{"compound": "bare monoclinic HfO2(-111)", "system": "N atom (bonded to 3 H, and to Hf of the surface; donating an H bond to O) of intact adsorbed NH3, coverage 0.76 per nm²", "method": "r2SCAN ΔSCF on r2SCAN+rVV10 geometries", "remark": "not checked against measurements", "ΔE_B(N 1s) relative to N bound to 3 H in NH3(g) [eV]": 0.17, "N 1s CLS in the initial-state approximation, relative to N bonded to 3 H in an isolated NH3 molecule [eV]": 2.02, "core-hole screening part of the N 1s CLS relative to N coordinated to 3 H in an isolated NH3 molecule [eV]": -1.85}
{"compound": "gas-phase SnHI fragmenting into SnI and atomic hydrogen", "method": "B2GP-PLYP-D3(BJ)//ωB97X-D3(BJ)", "remark": "not checked against measurements", "bond dissociation energy at 0 K [eV]": 2.37}